Calculated properties

When Ge<sub>4</sub>S<sub>2</sub>SeSn<sub>4</sub>Te<sub>5</sub> (P2/m, no. 10) (under biaxial strain of -1.5% in the (001) plane) is calculated with SCAN, the calculated E<sub>g</sub> is 0.00 eV.
When α-O<sub>3</sub>W (P4/ncc, no. 130) (uniaxial [001] strain of +1.5%) is calculated with HSE06 hybrid DFT, the calculated E<sub>g</sub> is 2.22 eV. Experimentally, unstrained O3W (phase not stated) has a band gap of 2.7 eV (indirect, approximate).